Simulation summary

LDA run on aluminum tin telluride AlSnTe₃ in P3̄1m, -2% isotropic strain within the (0001) plane finished: mean atomic volume = 29.7 Å³ per atom
HISS run on Mg-Pd-Ga compound MgPd₂Ga in P4/mmm (remark: doubtful: it relaxed to a cell whose proportions differ from the given one's by over 8%) finished: bulk modulus B_0 = 132 GPa
r²SCAN run on MgCdRh2Ge in Cm finished: calculated electronic band gap = 0.00 eV
MS0 run on Ta-Pd-Pt compound Ta₄Pd₅Pt in Cmmm finished: formation energy = -0.46 eV per atom
MACE-MPA-0 (machine-learned potential) run on Ta-W-Ni compound TaW₃Ni₂ in Fmm2 finished: v_t (polycrystal) = 2.139 km/s, elastic Debye temperature θ_D = 294.8 K
r²SCAN run on ordered Zn₀.₅Cd₀.₅Ga₂O₄ in C2/m, shear strain of +1.2% between the [001] and [010] directions finished: calculated electronic band gap = 1.60 eV
RS-DDH+SOC run on InGaTe2 in R3m finished: calculated electronic band gap = 0.92 eV
LAK run on RbCd₃ZnPAs₂ in Pmm2 finished: calculated electronic band gap = 0.72 eV
WC run on ordered MgAu₂Se₁.₅S₂.₅ in P1 finished: mixing energy relative to MgAu₂Se₄ and MgAu₂S₄ in the I41/a structure = 5.409 meV/atom
r²SCAN run on ordered W₀.₇₅Mo₀.₂₅C in Pmm2 finished: EPC constant λ = 0.165, electronic mean free path at T = 300 K = 23.12 nm
LDA (VWN) run on tantalum titanium niobium silicide TaTiNb₄Si₄ in P4/m, +1% biaxial (001) strain at constant perpendicular cell length finished: average DOS within approximately ±0.2 eV of the Fermi level = 0.580 states/eV per atom
r2SCAN+rVV10 run on Sn₃TeSe₅ in R3 (remark: doubtful: it relaxed to a cell whose proportions differ from the given one's by over 8%) finished: formation energy = -0.39 eV per atom
r2SCAN+D3(BJ) run on ZrSSe in R3̄m (remark: without LO-TO splitting) finished: highest phonon wavenumber at q = 0 (without LO–TO splitting) = 330 cm^-1
LDA run on hafnium telluride HfTe₃ in P2₁/m finished: mean atomic volume = 27.2 Å³ per atom
GGA-PBEsol run on Y5Si2O12 in C2/m finished: frequency of the lowest Γ-point optical mode (negative values denote imaginary frequencies) = 137.5 cm^-1
r2SCAN+rVV10 run on SrPbSO₆ in P312 finished: electron effective mass m* = 0.45 m_e
GGA-PBEsol run on ordered Cd₀.₈Mg₀.₂Te in I4̄m2 finished: single-crystal elastic constant C13 = 34.59 GPa, single-crystal elastic constant C33 = 50.42 GPa, single-crystal elastic constant C44 = 18.81 GPa, Poisson's ratio (Hill) = 0.348, polycrystalline longitudinal elastic wave velocity v_l = 3.275 km/s, v_t (polycrystal) = 1.580 km/s
HSE run on AlBP₂ in P3m1 finished: formation energy = -0.31 eV per atom
HSE run on Zn-Au-Cu compound Zn₅AuCu₂ in I4/mmm (remark: doubtful: it includes the strain energy of another functional's geometry) finished: formation energy = -0.10 eV per atom
LDA run on ordered Hf₀.₅Ti₀.₅SiS₄ in I4̄m2 finished: electron effective mass m* = 1.64 m_e
r²SCAN run on scandium yttrium oxide Sc₃YO₆ in R3̄ (remark: without LO-TO splitting) finished: highest phonon wavenumber at q = 0 (without LO–TO splitting) = 676 cm^-1
GGA-PBEsol run on ordered HgGe₀.₅Si₀.₅As₂ in I4̄ finished: formation energy = 0.01 eV per atom
HISS run on Fe-Co-Ni compound FeCoNi₂ in P4/mmm, -2% isotropic strain within the (001) plane (remark: doubtful: it relaxed to a cell whose proportions differ from the given one's by over 8%) finished: average DOS within approximately ±0.2 eV of the Fermi level = 0.310 states/eV per atom, spin polarization around the Fermi energy = -53.96 %, maximum spin magnetic moment on a single atom = 3.418 μB, strain energy E_s = 4.136 meV/atom, avg. in-plane stress (+ = tension) = -3.262 GPa
r²SCAN run on Sc₃Te₂Se in P3̄m1 finished: frequency of the lowest Γ-point optical mode (negative values denote imaginary frequencies) = 95.35 cm^-1